Computed values

According to effective-mass theory with HSE06 parameters and dopant level, in ionisation statistics, GaP with 1.2×10¹⁶ cm⁻³ Mg at +0.44% strain has a freeze-out temperature of 114 K.